Q: What does r²SCAN and HSE06 give for barium palladium fluoride (BaPdF5) in No. 15?
A: The electronic permittivity is 3.36, the ionic permittivity is 5.31, the refractive index is 1.83, the birefringence is 0.535, the reflectance below the gap is 0.087 and the electronic polarisability is 10.8 Å³ per formula unit.